Calculated properties

crystal; system; method; remark; Et − EV (+1/0, ML WS2) [eV]
oxygen-vacancy–nitrogen complex near the interface of amorphous-HfO2-capped monolayer WS2; 1.1 Å into the amorphous HfO2 from interface 1; TASK; "one site in one model; one charge is only metastable; the same calculation in HSE06 missed its lab check"; 1.83